DFT results

TaNbMo2Co10Al2 in Imm2
functional: LDA
remark: doubtful: it includes the strain energy of another functional's geometry
energy of mixing from TaMoCo5Al and NbMoCo5Al in the Amm2 structure: 0.016 meV/atom